DFT results

Crystal; System; Method; Remark; X-ray absorption onset E_onset at the O K edge (0.25 Mb criterion) [eV]; O K-edge XAS centroid (528–548 eV) [eV]; O K-edge NEXAFS peak position (1st of 4) [eV]; Photon energy of O K-edge absorption peak 2 of 4 [eV]; hν at O K-edge XAS peak 3 of 4 [eV]; Position of the 4th of 4 absorption peaks at the O K edge [eV]
amorphous InGaZnO4; "O atom (neighbours Zn at 1.94 Å (which has 4 O), In at 2.07 Å (6 O), In at 2.18 Å (6 O), In at 2.34 Å (6 O); 3.59 Å from the defect) at an O vacancy (charge +2; the missing O was bonded to 2 Ga and 1 Zn; nearest metals Zn at 1.9 Å, Ga at 2.1 Å, Ga at 2.7 Å, In at 3.6 Å and Ga at 3.8 Å), broadened by 1 eV, energy scale aligned to the experimental peak of ZnO"; r2SCAN with a full core hole; "such values missed their lab check; a learned potential made the glass; includes a lasting rearrangement of the glass"; 531.67; 538.60; 533.5; 537.5; 540.3; 546.6